First-principles data

Q: What does r2SCAN+rVV10 give for RbKSe (F-43m)?
A: The V/N is 40 A^3/atom.